Task: estimate the r²SCAN result for Pb$_{3}$O$_{4}$ (Pbam, #55).
Answer: electronic part of the relative permittivity (ε$_{el}$) 5.91, lowest optical phonon frequency 31 cm-1 and highest phonon frequency at Γ with the non-analytical term correction 518 cm-1

Task: estimate the r2SCAN+rVV10 result for ThRhGa (P-62m).
Answer: spin polarization of the current (negative for minority spin) 0.0 %, root mean square Fermi velocity 3.87 10⁵ m/s, minimum directional plasma frequency 2.96 eV, ρλ product 18.1 10⁻¹⁶ Ω m², ρ × λ (best axis) 13.3 10⁻¹⁶ Ω m² and resistivity scaling figure of merit ρ$_{0}$ × λ (worst axis) 22.1 10⁻¹⁶ Ω m²

Task: estimate the r2SCAN+rVV10 result for SbCl$_{5}$ (P6$_{3}$/mmc, #194).
Answer: total magnetic moment per atom 0.00 μB/atom

Task: estimate the r²SCAN result for YBe$_{2}$Al$_{2}$ (I4/mmm, #139).
Answer: formation energy per atom -0.35 eV atom⁻¹

Task: estimate the r²SCAN result for ZrRh6SiB3 (P-6m2).
Answer: total magnetic moment per atom 0.00 μB/atom

Task: estimate the r2SCAN+rVV10 result for rocksalt HgPo.
Answer: modulus of rigidity (G) 17 GPa and Young's modulus 46 GPa

Task: estimate the r²SCAN result for AuIn (P6$_{3}$/mmc, #194).
Answer: intrinsic resistivity at 300 K 11.4 μΩ cm

Q: What does r2SCAN+rVV10 give for Na2Ba2UO2S4 (P-1)?
A: The total magnetic moment per atom is 0.00 μB/atom.

Q: What does the static χ⁽²⁾, static, by perturbation theory give for Pb2VO2F5 (P-1)?
A: The static-limit second-order nonlinear coefficient d for identical polarisations at the optimum orientation is 0.00 pm/V and the zero-frequency second-order non-linear optical coefficient d of the powder is 0.00 pm/V.

Task: estimate the linear response in PBEsol result for RaAg$_{2}$ (Fd$\bar{3}$m, #227).
Answer: electron-phonon coupling constant 0.28

Q: What does r²SCAN give for Li$_{10}$Zr$_{6}$S$_{17}$ (C2/m, #12)?
A: The total magnetic moment per atom is 0.00 μB/atom.

Task: estimate the r2SCAN+rVV10, at 0 K, by one route result for WSF$_{4}$ (I4mm, #107).
Answer: P$_{sp}$ 80.6 μC/cm²

Q: What does r²SCAN give for Sr(OH)F (Pmn2$_{1}$, #31)?
A: The highest piezoelectric coupling k² for thickness-longitudinal vibration is 0.2 %, the d$_{33}$,max is 8.0 pC/N, the maximum longitudinal piezoelectric stress coefficient is 0.10 C m⁻², the largest g$_{33}$ over all crystal orientations is 122.0 mV m/N, the hydrostatic piezoelectric strain constant is 0.1 pC/N and the maximum shear piezoelectric coefficient is 12.2 pC/N.

Q: What does r2SCAN+rVV10 give for CuZnS$_{2}$ (P$\bar{3}$m1, #164)?
A: The formation energy per atom is -0.45 eV atom⁻¹.

Q: What does r2SCAN with independent particles and HSE06's gap give for RbScS$_{2}$ (R$\bar{3}$m, #166)?
A: The high-frequency dielectric constant ε$_{∞}$ in the independent-particle approximation is 5.01, the constringence is 12.8, the polarization-dependent absorption edge shift is 0.05 eV, the photovoltaic efficiency limit for an absorber thickness of 500 nm is 0.4 % and the absorption coefficient at 589 nm is 0.00 per μm.

Task: estimate the r2SCAN+rVV10 result for YGaI (R$\bar{3}$m, #166).
Answer: mass per unit volume 5.48 g/cm^3, energy above the convex hull of competing phases -67 meV per atom and Fermi-level density of states 0.20 per eV per atom

Task: estimate the r²SCAN result for LiNpSiO$_{5}$ (Cc, #9).
Answer: formation energy per atom -2.98 eV atom⁻¹

Task: estimate the r²SCAN result for sillenite-type Bi$_{12}$SiO$_{20}$.
Answer: formation energy per atom -1.47 eV atom⁻¹

Task: estimate the GGA-PBEsol result for Al$_{4}$Ge$_{7}$Si$_{2}$As$_{3}$ (P$\bar{4}$m2, #115).
Answer: total magnetic moment per atom 0.00 μB/atom

Task: estimate the r²SCAN result for Li$_{3}$YN$_{2}$ (P$\bar{3}$m1, #164).
Answer: conduction-band density of states effective mass 1.24 mₑ, lightest principal electron mass 0.44 mₑ, m*$_{e}$ along the heaviest axis 0.74 mₑ, CB to CB+1 separation ΔE at the CBM k-point 4.01 eV, hole density-of-states effective mass 2.20 mₑ and effective hole mass m$_{h}$* along the direction of smallest mass 0.41 mₑ

Q: What does Boltzmann equation in PET-OMAD, on a structure that the potential relaxed and DFT didn't give for K2PtAs2 (Cmcm) (temperature: 300)?
A: The MLIP-BTE ⟨κ$_{lat}$⟩ at room temperature is 0.64 W/(m K), the largest principal value of the lattice thermal conductivity tensor at room temperature (machine learning interatomic potential, phonon BTE) is 0.89 W/(m K), the lattice thermal conductivity along the least conductive direction at room temperature (BTE, machine-learned potential) is 0.52 W/(m K), the κ$_{L}$,max/κ$_{L}$,min at room temperature (MLIP, BTE) is 1.71, the mean lattice contribution to the thermal conductivity at room temperature with all elements monoisotopic (Boltzmann equation, machine-learnt potential) is 0.64 W/(m K) and the avg. phonon linewidth/frequency (300 K, BTE, ML potential) is 5.7 %.

Q: What does r²SCAN give for ZrRhP (Pnma, #62)?
A: The average C$_{abs}$/V of a small sphere in water (λ = 400–700 nm) is 10.8 μm² per μm³.

Q: What does at 0 K, the Pockels tensor give for Rb2CaO2 (Ibam)?
A: The maximum clamped Pockels coefficient r^S is 0.00 pm/V, the maximum clamped EO figure of merit n³r/ε$_{r}$ (ε$_{r}$ in the field direction) is 0.00 pm/V and the maximum clamped electro-optic figure of merit n³r is 0.0 pm/V.

Task: estimate the r2SCAN+rVV10 result for Ba$_{2}$HgCd$_{2}$Bi$_{3}$ (Cmcm, #63).
Answer: spin polarization of the current (negative for minority spin) 0.0 % and plasma frequency anisotropy ω$_{p}$,max/ω$_{p}$,mid 1.2